Calculated properties

When V_O near the a-Hf0.5Zr0.5O2/a-SiO2 interface (3.1 Å into the amorphous SiO2 from interface 1, at a site bonded to 2 Si) is calculated with TASK (remark: one site in one model; shallow levels aren't counted), the stable charge with the Fermi level at the VBM of amorphous Hf0.5Zr0.5O2 is 2 e and the stable charge with the Fermi level at the CBM of amorphous Hf0.5Zr0.5O2 is 0.00 e.